{"compound": "W(110)-(2×1)-O (0.5 ML, threefold hollow sites)", "system": "reaction Hf(NMe2)4 → Hf(NMe2)3* + NMe2* (Hf(NMe2)4 = tetrakis(dimethylamido)hafnium) at a full inhibitor layer of butanethiol (bound by BuSH → C4H9S* + ½ H2; 5.3 per nm²), less one molecule per cell,, cell footprint 1.70 nm², gas pressure set to 10 Pa", "method": "transition-state theory on rev-vdW-DF2//r2SCAN+rVV10", "remark": "not checked against measurements; from a constrained structure, not a true saddle; the reference layer relaxed to a lower form; with estimated vibrations", "log10 of the surface reaction rate constant relative to the adsorbed state, k in s⁻¹, T = 250 °C": -24.2}